HSE06 run on tetragonal SrCuMgGaSe₄ (I-4, #82) finished: computed energy gap = 1.88 eV
r2SCAN+rVV10 run on monoclinic TiV₂MoO₁₀ (P2₁, #4) finished: mean atomic volume = 14.9 A^3/atom
r2SCAN run on rhombohedral CaPaSb₂ (10-14) surface (R-3m, #166) finished: ionization energy = 3.95 eV
r2SCAN+rVV10 run on orthorhombic KInSe (Cmcm, #63) finished: enthalpy of formation = -0.98 eV atom⁻¹
r2SCAN run on orthorhombic Li₁₁AgF₁₂ (Pmmm, #47) finished: crystal density = 3.26 g/cm³, formation energy with respect to competing phases = 47 meV/atom, E_coh = 4.24 eV atom⁻¹
r2SCAN run on CdGa2SiAs4 (I-42m) finished: magnetic moment = 0.00 μ_B/atom
r2SCAN run on cubic MnCo (Pm-3m, #221) finished: modulus of rigidity = 119 GPa, E = 300 GPa
r2SCAN run on AlB2-type MgB2 (P6/mmm), (0001) surface finished: E_surf = 2.09 J m⁻²
r2SCAN+rVV10 run on TiGe2F8 (Pc) finished: crystal density = 3.76 g/cm³, formation energy with respect to competing phases = -7 meV/atom, E_coh = 4.71 eV atom⁻¹
HSE06 run on tetragonal NaSrMoReO₈ (I-4, #82) finished: mean atomic volume = 14.6 A^3/atom
r2SCAN run on monoclinic Y₂HfTa₂Ge₄ (P2₁, #4) finished: crystal density = 9.72 g/cm³, formation energy with respect to competing phases = -2 meV/atom, E_coh = 5.89 eV atom⁻¹, D(EF) = 0.50 per eV per atom
r2SCAN+D4 run on rhombohedral GeSi₄As (R-3m, #166) finished: crystal density = 3.50 g/cm³, formation energy with respect to competing phases = 64 meV/atom, D(EF) = 0.13 per eV per atom
the RPA on parting layers (on PBEsol's orbitals, with r2SCAN+rVV10's spacing and relaxation) run on orthorhombic LiCl·H₂O (Pmma, #51) finished: E_exf (RPA) = 50.0 meV/Å²
r2SCANh run on orthorhombic BiHf₁₅Ti₇IrO₄₈ (Cmm2, #35) finished: enthalpy of formation = -3.40 eV atom⁻¹
r2SCAN run on trigonal CsPd₆S₂ (P-3, #147) finished: computed energy gap = 0.00 eV
r2SCAN run on orthorhombic Zr₃O₃N₂ (Cmc2₁, #36) finished: crystal density = 5.09 g/cm³, formation energy with respect to competing phases = -12 meV/atom, E_coh = 7.31 eV atom⁻¹
DD-RSH-CAM with spin-orbit coupling run on hexagonal W₃TeS₅ (P-62m, #189) finished: computed energy gap = 1.10 eV
rev-vdW-DF2 run on triclinic AuGa₈Br₈Cl₇ (P1, #1) finished: crystal density = 3.95 g/cm³, formation energy with respect to competing phases = 66 meV/atom
r2SCAN run on hexagonal ThAl₃ (P6₃/mmc, #194) finished: magnetic moment = 0.00 μ_B/atom
r2SCANh run on monoclinic Mg₅HfNb₅BO₂₁ (Cc, #9) finished: magnetic moment = 0.00 μ_B/atom
r2SCAN run on VReFeSi (F-43m), (311) surface, no spin finished: E_surf = 3.37 J m⁻²
r2SCAN0 run on rhombohedral PbZn₆Pd₇F₄₂ (R-3, #148), anion: F finished: hydrolysis energy (forming HF) = -1.78 eV per H₂O
r2SCAN run on tetragonal Mg₁₄Pt₁₆Tl₃ (P4/mmm, #123) finished: mean atomic volume = 16.9 A^3/atom
PBEsol run on orthorhombic Cs₂CuBi (Cmcm, #63) finished: computed energy gap = 0.86 eV
derived from the study of a defect (r2SCAN, against HSE06's band edges), and from the study of self-trapping (r2SCAN, with the carrier's self-interaction removed) run on tetragonal ScNbSi₂O₈ (I-4m2, #119) finished: energy cost of replacing a hole with a proton = -1.62 eV
r2SCAN run on orthorhombic ScCu₁₄Al (010) surface (Pmm2, #25) finished: Ead (intact NH₃, r2SCAN) = -1.33 eV
r2SCAN run on triclinic Mg₂Hf₅O₁₂ (111) surface (P-1, #2), against: GaAs finished: depth of the valence band maximum below the vacuum level in semilocal DFT = 7.27 eV, electron affinity (semilocal DFT) = 2.10 eV
r2SCAN run on rhombohedral NaY₂F₇ (R-3m, #166) finished: modulus of rigidity = 35 GPa, E = 89 GPa
r2SCANh run on triclinic Mg₁₄NiSn₁₆SiP₃₂ (P1, #1) finished: crystal density = 3.54 g/cm³, formation energy with respect to competing phases = 34 meV/atom
r2SCAN run on tetragonal SnTe₃ (111) surface (P4/nmm, #129) finished: E_surf = 0.17 J m⁻²
r2SCAN run on Ta4MoC5 (P63/mmc) finished: enthalpy of formation = -0.54 eV atom⁻¹
r2SCAN, harmonic run on cubic HgRh₂S₄ (Fd-3m, #227) finished: min ω_opt(Γ) (r2SCAN, < 0 if imaginary) = 60 1/cm, ω_max(Γ) (r2SCAN, no LO-TO splitting) = 399 1/cm, lowest cell-doubling phonon frequency (r2SCAN, negative if imaginary) = 47 1/cm, r2SCAN imaginary soft-mode frequency (most negative value, 0 if none) = 0 1/cm, maximum phonon frequency (r2SCAN) = 399 1/cm, mean vibrational frequency from the r²SCAN functional = 240 1/cm